| Compound | Case | Functional | Remark | Transition level above valence band of amorphous Al2O3 (+2/+1) [eV] | Transition level above valence band of amorphous Al2O3 (+1/0) [eV] |
|---|---|---|---|---|---|
| an O vacancy near the interface of amorphous Al2O3 on amorphous SiO2 | 5.9 Å into the amorphous SiO2 from interface 2, at a site bonded to 2 Si | TASK | one site in one model; a metastable level in HSE06; not converged with the cell's size; the same calculation in HSE06 missed its lab check | 2.29 | 0.01 |